Compound; Case; Theory; Remark; Transition level above valence band of SnO (+1/0) [eV]; Transition level below conduction band of SnO (+1/0) [eV]; Transition level above valence band of amorphous Al2O3 (+1/0) [eV]; Transition level below conduction band of amorphous Al2O3 (+1/0) [eV]
an O vacancy near the interface of amorphous Al2O3 on SnO(001); 0.8 Å into the amorphous Al2O3 from interface 2, at a site bonded to 2 Al; HSE06+D3(BJ); "one site in one model; one charge is only metastable; this method missed its lab check"; -0.38; 0.62; 2.99; 2.45